Simulation summary

TiCl4 adsorbate on an AlN(10-10) slab whose top Al each carry one F and whose top N each carry one H, molecularly adsorbed at 1.08 per nm² by r2SCAN+rVV10 -> shortest Ti-F bond length between adsorbate and surface 2.26 Å, shortest H···Cl hydrogen-bond distance (surface N-H donor) 2.42 Å, largest change in Ti-Cl bond length on adsorption 0.133 Å